Calculations on Cl occupying the oxygen site in a-InGaZnO4 cooled from the melt at 270 K/ps (where the host O had bonds of 1.84, 2.05, 2.14 and 2.18 Å to Ga, Zn, In and Zn, respectively) with HSE06 (relaxed in HSE06) (remark: a learned potential made the glass; not checked against measurements; one site in one model; includes a lasting rearrangement of the glass) yield an O-vacancy filling reaction energy vs. ½Cl2 (q_empty = 0, q_filled = +1, E_F at CBM, favorable below zero) of -1.77 eV and an O-vacancy filling reaction energy vs. ½Cl2 (q_empty = +2, q_filled = +1, E_F at CBM, favorable below zero) of -3.01 eV.

With r2SCAN+rVV10//rev-vdW-DF2, we obtain for the reaction of adsorbed BF with adsorbed H to form adsorbed HF and adsorbed B on iridium (100) (remark: not checked against measurements) a reaction energy with each species adsorbed separately of 1.79 eV.

Calculations on Au diffusing interstitially in HfC (hafnium carbide) in Fm-3m, cubic with r2SCAN yield a net Bader charge of the Au atom in the transition state of -0.39 e, an Au magnetic moment at the saddle point of 0 μ_B, a V_rel (saddle point) of 29.7 Å3, a closest Au-C contact in the saddle-point configuration of 1.99 Å and a closest Au-Hf contact in the saddle-point configuration of 2.30 Å.

With optB88-vdW//rev-vdW-DF2, we obtain for the reaction Si3H8* → SiH3SiHSiH3* + H* on Co/Si-terminated CoSi(100) precovered with 8.5 Cl per nm² (1.17 nm² cell) (remark: the same calculation in rev-vdW-DF2 missed its lab check on clean surfaces' barriers; the surface itself rearranges; the layer rearranges into a higher form than its reference, and a lower one may exist; the barrier may be too low, as DFT didn't follow the whole path) a reverse barrier referenced to the products adsorbed separately of 0.86 eV and an apparent activation energy relative to the gas-phase reactant of 1.20 eV.

Calculations on the C_Si defect near the polar-face SiO2/4H-SiC interface (2.3 Å into amorphous SiO2 from interface 2 (C face, (000-1), of 4H-SiC), site bonded to 4 O) with r2SCAN (remark: one site in one model; shallow levels aren't counted; includes a wider rearrangement of the stack; involves a charge that breaks a bond of the interface's own) yield a most stable defect charge state at the valence-band edge of 4H-SiC of 0.00 e and an equilibrium charge state at E_F = E_C in 4H-SiC of -2 e.

With RPBE, we obtain for NiAl3 in Pnma (cementite-type structure, axes c < a < b, in shear on (010) along [100], other stresses relaxed) a true shear stress at a shear strain of 20.1% of 9.23 GPa, a true shear stress at a shear strain of 21% of 9.21 GPa, a true shear stress at a shear strain of 21.9% of 9.15 GPa, a true shear stress at a shear strain of 22.8% of 8.89 GPa and a true shear stress at a shear strain of 24.5% of 7.98 GPa.

Calculations on a zero-bias junction of FE ZrO2(001) (Pca2_1) with Zr-terminated ZrB2(0001) on both sides (8 cation layers thick, AlB2-type ZrB2 strained to match the film, abrupt interfaces, single domain, polarization referenced to cubic fluorite) with TASK on r2SCAN+rVV10 geometries (remark: not checked against measurements; the film became distorted at an interface) yield an E_⊥ in the film (normal to the film plane, negative if opposing P) of -2.1 MV/cm.

With rev-vdW-DF2, we obtain for the reaction chd* → cyclo[CH2CHCHCHCHCH]* + H* on Rh(111) precovered with 1.9 (MeCp) per nm² (1.57 nm² cell, chd: 1,3-cyclohexadiene) (remark: this method missed its lab check on clean surfaces' barriers; the saddle is mainly another motion than the bond's breaking; the clean surface's cell may differ in width; the clean surface's value is doubtful) an E_TS(covered) − E_TS(clean), both relative to the gas phase of 0.33 eV.

Calculations on the aqueous conversion of [Fe(C2H8N2)3]³⁺ (octahedral, doublet, ligand bound by 6 amine N) to [Fe(C2H8N2)3]³⁺ (octahedral, sextet, ligand bound by 6 amine N) (ligand, in any protonation state: ethylenediamine) with ωB97M-V/SMD//B3LYP-D4 with no outer waters (remark: not checked against measurements) yield a ΔG⦵ at 25 °C of 25.9 kJ/mol.

With optB86b-vdW on r2SCAN geometries, we obtain for interstitial Mn in TaN in P-62m (remark: not checked against measurements; may not be converged with the cell's size) a heat of solution of Mn from bulk manganese of 6.62 eV.

Calculations on the 3C polytype of SiC (F-43m) with indium substituting for 3.7% of the carbon at a dopant density of 1.8×10²¹ cm⁻³ (neutral dopants arranged periodically, fixed undoped r2SCAN cell, without spin-orbit interaction) with HSE06 on r2SCAN geometries (remark: not checked against measurements; dopant states pin the Fermi level, so the carrier count is an estimate) yield an impurity scattering potential for electrons (rms matrix element times cell volume) at q = 0.96 Å⁻¹ and 0.89 eV from the conduction band edge of 140 eV Å³.

With DD-PBE0 on HSE06 geometries, we obtain for a substitutional B impurity at the Si site neighboring a substitutional F impurity at the C site (BSi–FC) in 4H-SiC (4H polytype, charge +1, spin 1/2, on the hexagonal site of Si and the quasi-cubic site of C, about C1 symmetry, nucleus: Si with 3 C at 1.84 to 1.85 Å, with the most spin) (remark: this charge is never the stable one; the isotropic part lacks core polarization) a Si-29 contact hyperfine constant of -243 MHz and an anisotropic part b of the silicon-29 hyperfine interaction (where A∥ = a + 2b) of -55.9 MHz.

With TASK, we obtain for a dangling bond on an O atom bonded to two Hf, near the interface between amorphous HfO2 and 1L MoS2 (1.2 Å from interface 2 on the amorphous HfO2 side) (remark: one site in one model; the defect moves or rebonds away from this site; the same calculation in HSE06 missed its lab check) a trap energy above the valence band of 1L MoS2, +1/-1 transition of 0.25 eV.

With LAK on r2SCAN geometries, we obtain for an In atom (bonded to 5 O; 3.54 Å from the defect) at interstitial H (charge -1; as H on metal; nearest metals In at 1.9 Å, Zn at 2.0 Å, In at 2.2 Å, In at 3.0 Å and In at 3.4 Å) in amorphous InZnO_x (In/Zn = 1/1) (remark: such values missed their lab check, which had only other elements; a learned potential made the glass; usually not the lowest form at this charge; includes a lasting rearrangement of the glass) a C_Q(¹¹⁵In) of -298 MHz.

Calculations on an ordered monolayer of the silanetriol C4H12O3Si (O-H* + R-Si(OH)3 → O-Si(OH)2R* + H2O, R = butyl) on hydroxylated monoclinic ZrO2(-111) surface carrying 4.5 bridging OH per nm² (molecular coverage 4.51 nm⁻², 2 per periodic cell) with optB88-vdW on rev-vdW-DF2 geometries (remark: this kind of calculation missed its lab check; such changes were mostly too negative; the silanes aren't cross-linked; includes a rearrangement of the surface) yield a surface-dipole contribution to the work function change on coating (vacuum-level step, no band bending) of -0.05 eV.

Calculations on the second transition state in the aqueous cleavage of the Si-Si bond of Si(OH)3-SiH2SiH3 (a cluster model of silicon) by OH⁻ (3 further explicit waters, etchant at 1 mol/L, associative path; at this point: Si-Si breaks) with ωB97M-V/SMD//B3LYP-D4 yield a WBI of the Si–Si bond to the leaving group of 0.43, a central Si atomic charge (IAO) of 1.76 e and a net atomic charge of the leaving Si from IAO population analysis of -0.25 e.

Calculations on a Si atom (bonded to 3 Si at 2.35 to 2.42 Å; 0.0 Å from the defect's centre; 0.4 Å into the Si from the Si/SiO2 interface at the channel's lower face) at a Si dangling bond (backed by three Si) (charge -1; 0.4 Å into the Si from the Si/SiO2 interface at the channel's lower face) in a stack of ZrO2/SiO2 bilayer on (001) silicon with HSE06 (remark: one small model of the interface) yield a ground-state IAO charge of Si of -0.34 e.

Calculations on the reaction HCOOH* → HCOO* + H* on Ru(10-15) precovered with 1.8 PhEt per nm² (1.69 nm² cell, PhEt: ethylbenzene) with r2SCAN+rVV10//rev-vdW-DF2 (remark: the same calculation in rev-vdW-DF2 missed its lab check on clean surfaces' barriers; the clean surface's cell may differ in width) yield an E_TS(covered) − E_TS(clean), both relative to the gas phase of 0.10 eV.

Calculations on a Be substitutional neighboring an O substitutional (BeC–OC) in C in Fd-3m, cubic (charge +1, spin 1/2, about Cs symmetry, nucleus: C with 4 C at 1.53 to 1.56 Å, 2.42 Å from the atom with the most spin, mean of 2 alike) with r2SCAN on HSE06 geometries (remark: in a test radical the isotropic part was over 25% off the all-electron value) yield a ¹³C Fermi contact term a of 15.9 MHz and a b(¹³C) (where A∥ = a + 2b) of 4.92 MHz.

Calculations on O outdiffusion at θ-CuAl2(001) (Al termination) (θ_O = 9.6 nm⁻² (7 atoms/cell), least-bound atom, IS: lowest minimum at depth 2.15–5 Å, FS: lowest subsurface minimum at depth ≤ 2.15 Å, rest of the adlayer still adsorbed) with r2SCAN+rVV10 on rescaled rev-vdW-DF2 geometries (remark: not checked against measurements; the layer reconstructs the surface, and other reconstructions may be lower; a whole plane shifted sideways, so it may depend on the slab's size; a lower minimum on the inner side makes the barrier from there higher; not the effective barrier, as the route passes a lower minimum that would trap the atom) yield an energy of the saddle point relative to the starting site, without zero-point energy of 0.70 eV.

With r2SCAN+rVV10, we obtain for a gain peak (mostly the O-H stretch of hydrogen-bonded OH bonded to Si; the lower in wavenumber of 2 such) in the infrared difference spectrum (after less before, reacting groups only, field normal to the surface, 20 cm-1 line width) of the step O-H* + Mo(NMe2)4 → O-Mo(NMe2)3* + HNMe2 on α-cristobalite SiO2(101) with 4.9 single silanols per nm² (1.6 nm² cell) (remark: such values missed their lab check in r2SCAN+rVV10; the product may have lower forms) a ν̃_harm of 3016 cm-1.

Calculations on the band of the symmetric N-C stretch of CH3 bonded to N (mixed with the rock of CH3 bonded to N; Si-N stretch of N bonded to two C and Si; one mode per cell) at the reacting site after the step SiMe3(NMe2) → SiMe3* + NMe2* on bare β-Si3N4(0001) (1.5 nm² cell) with r2SCAN+rVV10 (remark: the product may have lower forms) yield a mean bond distance of the stretching bonds of 1.453 Å, an axial component of the bond's Cartesian interatomic force constant of 20.3 eV/Å² and a relative contribution of the named vibration to the band of 47 %.

Calculations on the reaction O-H* + ZnMe2 → O-ZnMe* + CH4 (first ligand exchange) on (-111) surface of monoclinic HfO2, hydroxylated with 2.3 terminal and 2.3 bridging OH per nm² (periodic cell with a 1.31 nm² cross section) with transition-state theory on rev-vdW-DF2//r2SCAN+rVV10 (remark: r2SCAN+rVV10 missed its lab check on barriers; the reference surface relaxed to a lower form) yield a log_10 k(300 °C) for barrier crossing by the adsorbed reactant (k in s⁻¹) of 7.1 and a log_10 k(400 °C) for barrier crossing by the adsorbed reactant (k in s⁻¹) of 8.1.

Calculations on Cu substituting for Si at the coincidence interface of tetragonal MoSi2(110) with bcc Ta(110) (one solute atom per 1.06 nm², matched at 3:7 surface cells, rotated by 24.7°, Ta strained by 1.4% and -3.1%) with r2SCAN (remark: not checked against measurements; an idealized interface, with no sites tried inside the Ta) yield a solute binding energy at the most stable site relative to a substitutional site in bulk MoSi2, negative if bound of -0.22 eV.